compound & system & functional & remark & core-level Ir 4f7/2 binding energy (from the Fermi level, calibrated to one measured line) [eV] & core-level Ir 4f7/2 binding-energy shift (relative to the substrate's own line) [eV] \\
\hline
bare Ir(111) & surface Ir atom (bonded to 9 Ir, and to Ti of the adsorbate; 0.1 Å above the adsorbate-free surface's top heavy atom) beside intact adsorbed TiCl4, coverage 0.98 per nm² & RPBE ΔSCF on r²SCAN+rVV10 geometries & its lab check passed, but had no case like this & 60.47 & -0.34 \\